Compound, Symmetry, Theory, Absorption cross section per unit volume of a small sphere in water from 400 to 700 nm [μm²/μm³], Absorption cross section per unit volume of a small sphere in water from 700 to 1350 nm [μm²/μm³]
TmPdSn, P-62m, DFT (r2SCAN), 15, 3.0
Sc₈N₅ (scandium nitride), "R-3m, #166", DFT (r2SCAN), 26, 9.8
Zr6AlTe2, P-62m, DFT (r2SCAN), 16, 3.7
Ag₃Te₂ (silver telluride), "P4mm, #99", r²SCAN+rVV10, 11, 17
intermetallic NbPt₄, "Imma, #74", DFT (r2SCAN), 7.5, 3.0
intermetallic Ta₅Au, "Cmmm, #65", DFT (r2SCAN), 14, 4.0
Y₅Cu₂Sb (yttrium copper antimonide), "I4/mcm, #140", DFT (r2SCAN), 25, 6.3
intermetallic Zr₂RhZn, "P4/mmm, #123", DFT (r2SCAN), 18, 5.2